Computed values

BiAgF4 (I4_1md, No. 109) | hybrid DFT (HSE06) | computed energy band gap: 4.78 eV
RhWTa4 (P4/mmm, No. 123) | DFT (r2SCAN) | computed energy band gap: 0.00 eV
C24H32N2O4 (P-1, No. 2) | hybrid DFT (HSE06) | computed energy band gap: 3.48 eV
Ag3(O2)F2 (C2/m) | hybrid DFT (HSE06) | computed energy band gap: 0.58 eV
Rh3Ti2Ge (Cmmm, No. 65) | DFT (r2SCAN) | computed energy band gap: 0.00 eV
MoZnRa2O6 (Fm-3m, No. 225) | hybrid DFT (HSE06) | computed energy band gap: 3.57 eV
Rh2SbAs (Pmc21) | hybrid DFT (HSE06) | computed energy band gap: 0.00 eV
V2Ru3Si (Cmmm) | hybrid DFT (HSE06) | computed energy band gap: 0.00 eV
Tl3CrNp2S6 (C2/m) | hybrid DFT (HSE06) | computed energy band gap: 0.89 eV
ZrTeS (P6_3mc, No. 186) | hybrid DFT (HSE06) | computed energy band gap: 0.31 eV
C12A7 (I-4, No. 82) | hybrid DFT (HSE06) | computed energy band gap: 3.17 eV [experimental value: Ca12Al14O33 (I-43d): optical gap = 5.0 eV (approximate value, undoped insulating)]
Mg2Ni7P4 (Pmn21) | DFT (r2SCAN) | computed energy band gap: 0.00 eV
Bi6TiO16P2 (C2, No. 5) | hybrid DFT (HSE06) | computed energy band gap: 4.05 eV
Al2BeSe4 (I-4, No. 82) | DFT (r2SCAN) | computed energy band gap: 2.94 eV
antimony phosphate (P2_1/m, No. 11) | hybrid DFT (HSE06) | computed energy band gap: 5.46 eV
C24H26N2O2Si2 (P-1, No. 2) | hybrid DFT (HSE06) | computed energy band gap: 3.15 eV